Calculated properties

When a Ga atom (neighbours O at 1.81, 1.93, 1.97, 1.98 and 2.00 Å; nearest metal Zn at 3.09 Å; 3.71 Å from the defect) at interstitial H (charge +1; as a hydroxyl; nearest metals Zn at 2.4 Å, Zn at 2.5 Å, In at 2.7 Å, Ga at 2.7 Å and Zn at 2.8 Å) in a-InGaZnO₄ (cooling rate 3 K/ps) is calculated with DFT-r2SCAN (remark: such values missed their lab check; a learned potential made the glass; includes a lasting rearrangement of the glass), the ⁷¹Ga C_Q is -3.2 MHz and the electric-field-gradient (EFG) asymmetry η is 0.86.